DFT results

WC [P-6m2], free-standing 0.99 nm thick (0001) film, 7 atomic layers, both faces W-terminated, 300 K, current along [11-20]; PBEsol + non-self-consistent spin-orbit coupling on rescaled r²SCAN geometries (remark: not checked against measurements); ballistic conductance per unit width for a Fermi level shift of -0.2 eV 7.01 G₀/nm; ballistic conductance per unit width for a Fermi level shift of -0.1 eV 7.01 G₀/nm; ballistic conductance per unit width for a Fermi level shift of +0.1 eV 6.56 G₀/nm; ballistic conductance per unit width for a Fermi level shift of +0.2 eV 6.10 G₀/nm
Al₂Cu [I4/mcm, tetragonal], unsupported (110) film with a thickness of 0.57 nm, made, 5 atomic layers, both faces Al-terminated and cut 1.35 Å above the next Al layer, with 4.9 Cl atoms/nm² adsorbed in an ordered layer on the top face, 300 K, current along [1-1-1]; PBEsol on rescaled r²SCAN geometries (remark: not checked against measurements); ballistic conductance per unit width for a Fermi level shift of -0.2 eV 4.90 G₀/nm; ballistic conductance per unit width for a Fermi level shift of -0.1 eV 5.49 G₀/nm; ballistic conductance per unit width for a Fermi level shift of +0.1 eV 5.66 G₀/nm; ballistic conductance per unit width for a Fermi level shift of +0.2 eV 4.76 G₀/nm
MoP [P-6m2, hexagonal], unsupported (0001) film with a thickness of 1.11 nm, made, 7 atomic layers, both faces Mo-terminated, with 5.5 F atoms/nm² adsorbed in an ordered layer on the top face, 300 K, current along [1-100]; PBEsol + non-self-consistent spin-orbit coupling on rescaled r²SCAN geometries (remark: not checked against measurements; functionals differ widely on its moments); conductance per unit width in the ballistic limit 9.17 G₀/nm; G_ballistic/A 0.643 ×10¹⁵ S/m²; per-area ballistic conductance ratio (G/A)/(G/A)_bulk 1.04; conductivity relative to bulk at the same constant relaxation time 0.461; ballistic conductance ratio G/G_clean (same crystallographic direction) 0.937
NbAs [I4₁md, tetragonal], unsupported (112) film with a thickness of 0.45 nm, made, 4 atomic layers, unlike faces with the top one Nb-terminated, 300 K, current along [11-1]; PBEsol on rescaled r²SCAN geometries (remark: not checked against measurements; gapped, so only thermal carriers conduct and the value is very unsure); conductance per unit width in the ballistic limit 0.201 G₀/nm; G_ballistic/A 0.0347 ×10¹⁵ S/m²; per-area ballistic conductance ratio (G/A)/(G/A)_bulk 1.07; conductivity relative to bulk at the same constant relaxation time 0.642
AlPt [P2₁3, cubic], unsupported (100) film with a thickness of 1.46 nm, made, 12 atomic layers, both faces Al/Pt-terminated and cut 0.92 Å above the next Al/Pt layer, 300 K, current along the more conductive in-plane <100> axis; PBEsol on rescaled r²SCAN geometries (remark: not checked against measurements); ballistic conductance per unit width for a Fermi level shift of -0.2 eV 4.93 G₀/nm; ballistic conductance per unit width for a Fermi level shift of -0.1 eV 5.48 G₀/nm; ballistic conductance per unit width for a Fermi level shift of +0.1 eV 5.52 G₀/nm; ballistic conductance per unit width for a Fermi level shift of +0.2 eV 6.44 G₀/nm
Nb [Im-3m], free-standing 1.15 nm thick (111) film, 12 atomic layers, 300 K, current along [10-1]; RPBE on rescaled r²SCAN geometries (remark: not checked against measurements; functionals differ widely on its moments); ballistic conductance per unit width for a Fermi level shift of -0.2 eV 11.9 G₀/nm; ballistic conductance per unit width for a Fermi level shift of -0.1 eV 7.18 G₀/nm; ballistic conductance per unit width for a Fermi level shift of +0.1 eV 7.42 G₀/nm; ballistic conductance per unit width for a Fermi level shift of +0.2 eV 8.27 G₀/nm
Ta [Im-3m, cubic], unsupported (100) film with a thickness of 2.98 nm, made, 18 atomic layers, 300 K, current along [001]; PBEsol on rescaled r²SCAN geometries (remark: not checked against measurements); conductance per unit width in the ballistic limit 52.8 G₀/nm; G_ballistic/A 1.38 ×10¹⁵ S/m²; per-area ballistic conductance ratio (G/A)/(G/A)_bulk 0.749; conductivity relative to bulk at the same constant relaxation time 0.646
Cu [Fm-3m], free-standing 2.28 nm thick (110) film, 18 atomic layers, 300 K, current along [001]; PBEsol on rescaled r²SCAN geometries (remark: not checked against measurements); conductance per unit width in the ballistic limit 28.6 G₀/nm; G_ballistic/A 0.978 ×10¹⁵ S/m²; per-area ballistic conductance ratio (G/A)/(G/A)_bulk 0.875; conductivity relative to bulk at the same constant relaxation time 0.797
Mo [Im-3m, cubic], unsupported (111) film with a thickness of 3 nm, made, 33 atomic layers, 300 K, current along [1-21]; PBEsol on rescaled r²SCAN geometries (remark: not checked against measurements); conductance per unit width in the ballistic limit 20.6 G₀/nm; G_ballistic/A 0.535 ×10¹⁵ S/m²; per-area ballistic conductance ratio (G/A)/(G/A)_bulk 0.419; conductivity relative to bulk at the same constant relaxation time 0.206
AlNi [Pm-3m, cubic], unsupported (100) film with a thickness of 1.29 nm, made, 9 atomic layers, both faces Al-terminated, with 6.1 N atoms/nm² adsorbed in an ordered layer on the top face, 300 K, current along [010]; RPBE on rescaled r²SCAN geometries (remark: not checked against measurements); ballistic conductance per unit width for a Fermi level shift of -0.2 eV 13.3 G₀/nm; ballistic conductance per unit width for a Fermi level shift of -0.1 eV 13.2 G₀/nm; ballistic conductance per unit width for a Fermi level shift of +0.1 eV 14.6 G₀/nm; ballistic conductance per unit width for a Fermi level shift of +0.2 eV 14.3 G₀/nm
TiSi2 [Fddd], free-standing 1.98 nm thick (111) film, with a the shortest axis and c the longest, 32 atomic layers, both faces Si-terminated and cut 0.28 Å above the next Si layer, 300 K, current along [10-1]; r²SCAN (remark: not checked against measurements; partly reconstructed from the ideal cut); conductance per unit width in the ballistic limit 10.8 G₀/nm; G_ballistic/A 0.423 ×10¹⁵ S/m²; per-area ballistic conductance ratio (G/A)/(G/A)_bulk 0.726; conductivity relative to bulk at the same constant relaxation time 0.448
CoSi₂ [Fm-3m, cubic], unsupported (111) film with a thickness of 0.92 nm, made, 9 atomic layers, both faces Si-terminated and cut 0.77 Å above the next Co layer, 300 K, current along [1-21]; RPBE on rescaled r²SCAN geometries (remark: not checked against measurements); ballistic conductance per unit width for a Fermi level shift of -0.2 eV 12.4 G₀/nm; ballistic conductance per unit width for a Fermi level shift of -0.1 eV 12.6 G₀/nm; ballistic conductance per unit width for a Fermi level shift of +0.1 eV 9.68 G₀/nm; ballistic conductance per unit width for a Fermi level shift of +0.2 eV 7.74 G₀/nm
Rh [Fm-3m, cubic], unsupported (100) film with a thickness of 1.14 nm, made, 6 atomic layers, 300 K, current along [001]; PBEsol + non-self-consistent spin-orbit coupling on rescaled r²SCAN geometries (remark: not checked against measurements); ballistic conductance per unit width for a Fermi level shift of -0.2 eV 27.0 G₀/nm; ballistic conductance per unit width for a Fermi level shift of -0.1 eV 27.0 G₀/nm; ballistic conductance per unit width for a Fermi level shift of +0.1 eV 25.4 G₀/nm; ballistic conductance per unit width for a Fermi level shift of +0.2 eV 26.1 G₀/nm
Ru [P6₃/mmc, hexagonal], unsupported (0001) film with a thickness of 1.49 nm, made, 7 atomic layers, 300 K, current along [1-100]; PBEsol + non-self-consistent spin-orbit coupling on rescaled r²SCAN geometries (remark: not checked against measurements); conductance per unit width in the ballistic limit 30.5 G₀/nm; G_ballistic/A 1.59 ×10¹⁵ S/m²; per-area ballistic conductance ratio (G/A)/(G/A)_bulk 1.13; conductivity relative to bulk at the same constant relaxation time 0.915
Au [Fm-3m], free-standing 0.71 nm thick (111) film, 3 atomic layers, 300 K, current along [10-1]; RPBE on rescaled r²SCAN geometries (remark: not checked against measurements); conductance per unit width in the ballistic limit 8.74 G₀/nm; G_ballistic/A 0.931 ×10¹⁵ S/m²; per-area ballistic conductance ratio (G/A)/(G/A)_bulk 1.07; conductivity relative to bulk at the same constant relaxation time 1.06
W [Im-3m, cubic], unsupported (111) film with a thickness of 0.73 nm, made, 8 atomic layers, 300 K, current along [1-21]; PBEsol on rescaled r²SCAN geometries (remark: not checked against measurements; functionals differ widely on its moments); conductance per unit width in the ballistic limit 7.10 G₀/nm; G_ballistic/A 0.755 ×10¹⁵ S/m²; per-area ballistic conductance ratio (G/A)/(G/A)_bulk 0.800; conductivity relative to bulk at the same constant relaxation time 0.236
Ir [Fm-3m, cubic], unsupported (111) film with a thickness of 1.11 nm, made, 5 atomic layers, with 7.8 O atoms/nm² adsorbed in an ordered layer on the top face, 300 K, current along [10-1]; r²SCAN (remark: not checked against measurements); ballistic conductance per unit width for a Fermi level shift of -0.2 eV 20.6 G₀/nm; ballistic conductance per unit width for a Fermi level shift of -0.1 eV 20.8 G₀/nm; ballistic conductance per unit width for a Fermi level shift of +0.1 eV 20.0 G₀/nm; ballistic conductance per unit width for a Fermi level shift of +0.2 eV 17.8 G₀/nm
NiSi₂ [Fm-3m, cubic], unsupported (100) film with a thickness of 0.45 nm, made, 3 atomic layers, both faces Si-terminated, 300 K, current along [001]; RPBE on rescaled r²SCAN geometries (remark: not checked against measurements); conductance per unit width in the ballistic limit 8.82 G₀/nm; G_ballistic/A 1.50 ×10¹⁵ S/m²; per-area ballistic conductance ratio (G/A)/(G/A)_bulk 2.63; conductivity relative to bulk at the same constant relaxation time 3.31
AlCo [Pm-3m, cubic], unsupported (110) film with a thickness of 0.8 nm, made, 4 atomic layers, 300 K, current along [1-10]; r²SCAN on rescaled PBEsol geometries (remark: not checked against measurements); conductance per unit width in the ballistic limit 6.10 G₀/nm; G_ballistic/A 0.593 ×10¹⁵ S/m²; per-area ballistic conductance ratio (G/A)/(G/A)_bulk 1.56; conductivity relative to bulk at the same constant relaxation time 1.13
Al3Sc [Pm-3m], free-standing 1.84 nm thick (100) film, 9 atomic layers, both faces Al-terminated, 300 K, current along [011]; PBEsol on rescaled r²SCAN geometries (remark: not checked against measurements); conductance per unit width in the ballistic limit 11.8 G₀/nm; G_ballistic/A 0.497 ×10¹⁵ S/m²; per-area ballistic conductance ratio (G/A)/(G/A)_bulk 0.863; conductivity relative to bulk at the same constant relaxation time 0.865
TaP [I4₁md, tetragonal], unsupported (100) film with a thickness of 1.16 nm, made, 7 atomic layers, 300 K, current along [010]; r²SCAN (remark: not checked against measurements; magnetic here, unlike the bulk, perhaps spuriously); ballistic conductance per unit width for a Fermi level shift of -0.2 eV 4.74 G₀/nm; ballistic conductance per unit width for a Fermi level shift of -0.1 eV 4.71 G₀/nm; ballistic conductance per unit width for a Fermi level shift of +0.1 eV 3.17 G₀/nm; ballistic conductance per unit width for a Fermi level shift of +0.2 eV 3.37 G₀/nm
PtSi [Pnma, orthorhombic], unsupported (001) film with a thickness of 1.19 nm, made, 16 atomic layers, both faces Si-terminated and cut 0.66 Å above the next Pt layer, 300 K, current along [010]; r²SCAN (remark: not checked against measurements); conductance per unit width in the ballistic limit 7.15 G₀/nm; G_ballistic/A 0.465 ×10¹⁵ S/m²; per-area ballistic conductance ratio (G/A)/(G/A)_bulk 1.08; conductivity relative to bulk at the same constant relaxation time 0.965
AlRh [Pm-3m, cubic], unsupported (111) film with a thickness of 1.8 nm, made, 21 atomic layers, both faces Al-terminated, 300 K, current along [10-1]; PBEsol on rescaled r²SCAN geometries (remark: not checked against measurements); ballistic conductance per unit width for a Fermi level shift of -0.2 eV 10.0 G₀/nm; ballistic conductance per unit width for a Fermi level shift of -0.1 eV 10.4 G₀/nm; ballistic conductance per unit width for a Fermi level shift of +0.1 eV 10.2 G₀/nm; ballistic conductance per unit width for a Fermi level shift of +0.2 eV 9.07 G₀/nm
Os [P6₃/mmc, hexagonal], unsupported (0001) film with a thickness of 2.38 nm, made, 11 atomic layers, 300 K, current along [11-20]; PBEsol + non-self-consistent spin-orbit coupling on rescaled r²SCAN geometries (remark: not checked against measurements); ballistic conductance per unit width for a Fermi level shift of -0.2 eV 36.8 G₀/nm; ballistic conductance per unit width for a Fermi level shift of -0.1 eV 37.5 G₀/nm; ballistic conductance per unit width for a Fermi level shift of +0.1 eV 37.6 G₀/nm; ballistic conductance per unit width for a Fermi level shift of +0.2 eV 38.6 G₀/nm
TiN [Fm-3m, cubic], unsupported (100) film with a thickness of 0.64 nm, made, 3 atomic layers, with 5.6 H atoms/nm² adsorbed in an ordered layer on the top face, 300 K, current along [011]; r²SCAN (remark: not checked against measurements; the adsorbed layer is unstable against desorbing as molecules); ballistic conductance per unit width for a Fermi level shift of -0.2 eV 7.53 G₀/nm; ballistic conductance per unit width for a Fermi level shift of -0.1 eV 7.39 G₀/nm; ballistic conductance per unit width for a Fermi level shift of +0.1 eV 7.92 G₀/nm; ballistic conductance per unit width for a Fermi level shift of +0.2 eV 9.09 G₀/nm
TaAs [I4₁md, tetragonal], unsupported (112) film with a thickness of 0.45 nm, made, 4 atomic layers, unlike faces with the top one Ta-terminated, 300 K, current along [11-1]; PBEsol + non-self-consistent spin-orbit coupling on rescaled r²SCAN geometries (remark: not checked against measurements; very sensitive to the Fermi level); ballistic conductance per unit width for a Fermi level shift of -0.2 eV 2.80 G₀/nm; ballistic conductance per unit width for a Fermi level shift of -0.1 eV 1.39 G₀/nm; ballistic conductance per unit width for a Fermi level shift of +0.1 eV 1.15 G₀/nm; ballistic conductance per unit width for a Fermi level shift of +0.2 eV 2.27 G₀/nm
AlRu [Pm-3m, cubic], unsupported (110) film with a thickness of 2.95 nm, made, 14 atomic layers, with 7.9 F atoms/nm² adsorbed in an ordered layer on the top face, 300 K, current along [1-10]; r²SCAN (remark: not checked against measurements; magnetic here, unlike the bulk, perhaps spuriously; functionals differ widely on its moments); ballistic conductance per unit width for a Fermi level shift of -0.2 eV 37.1 G₀/nm; ballistic conductance per unit width for a Fermi level shift of -0.1 eV 34.2 G₀/nm; ballistic conductance per unit width for a Fermi level shift of +0.1 eV 29.5 G₀/nm; ballistic conductance per unit width for a Fermi level shift of +0.2 eV 26.7 G₀/nm
MoSi₂ [I4/mmm, tetragonal], unsupported (101) film with a thickness of 0.59 nm, made, 6 atomic layers, both faces Si-terminated and cut 0.99 Å above the next Mo layer, 300 K, current along [010]; RPBE on rescaled r²SCAN geometries (remark: not checked against measurements); ballistic conductance per unit width for a Fermi level shift of -0.2 eV 5.72 G₀/nm; ballistic conductance per unit width for a Fermi level shift of -0.1 eV 5.29 G₀/nm; ballistic conductance per unit width for a Fermi level shift of +0.1 eV 4.67 G₀/nm; ballistic conductance per unit width for a Fermi level shift of +0.2 eV 4.41 G₀/nm
Co [Fm-3m, cubic], unsupported (111) film with a thickness of 1 nm, made, 5 atomic layers, 300 K, current along [1-21]; RPBE on rescaled PBEsol geometries (remark: not checked against measurements; a lower magnetic state may have been missed); conductance per unit width in the ballistic limit 16.3 G₀/nm; G_ballistic/A 1.24 ×10¹⁵ S/m²; per-area ballistic conductance ratio (G/A)/(G/A)_bulk 0.775; conductivity relative to bulk at the same constant relaxation time 0.804; majority-spin fraction of the ballistic conductance 40 %